Calculated properties

HSE06 gives copper iron disulfide (CuFeS2) (I-42d) a ΔEf of -0.58 eV/atom. In experiments on CuFeS2 (I-42d), the formation enthalpy is -190.4 kJ/mol (tetragonal, 298 K). rVV10 gives Rb2In2(Te4O10)(TeO3)2 (P-1) a ΔEf of -1.39 eV/atom.